DFT results

r²SCAN run on Zr4CoP in P4/mcc finished: calculated band-gap energy = 0.00 eV
HSE run on AgHgGaSe3 in C2221, orthorhombic finished: calculated band-gap energy = 1.53 eV
HSE run on TlSnI3 in Cmcm, orthorhombic finished: calculated band-gap energy = 2.01 eV
HSE run on Bi2SeS2 in R-3m finished: calculated band-gap energy = 1.35 eV
r2SCANh run on ordered Hf0.75Ti0.25O2 in P1, triclinic finished: calculated band-gap energy = 4.52 eV
HSE06+D3 run on Rb2RuSF4 in P4/mmm, tetragonal finished: calculated band-gap energy = 0.00 eV
r2SCAN+U run on Mn6WO12 in R-3, rhombohedral finished: calculated band-gap energy = 0.55 eV
HSEsol run on TlCdI3 in Pnma finished: calculated band-gap energy = 2.83 eV
r2SCAN+D4 run on chalcopyrite LiGaTe2 finished: calculated band-gap energy = 2.06 eV [measured: band gap 2.31 eV (chalcopyrite)]
HSE run on MgCl2 in Pnma, orthorhombic finished: calculated band-gap energy = 6.70 eV [measured: MgCl2 (R-3m): band gap 9.2 eV]
HSE06+D3 run on AlOF in Cmcm, orthorhombic finished: calculated band-gap energy = 7.61 eV
r²SCAN run on Ba3Ir4Cd4 in I-43m, cubic finished: calculated band-gap energy = 0.00 eV